Simulation summary

[PBEsol] SrCuO₂ (Cmcm), +3.6% shear, axes [010] and [001]: density of states within about 0.2 eV of the Fermi level = 0.169 states/eV per atom, energy relative to the unstrained cell = 4.196 meV/atom, shear stress = 2.660 GPa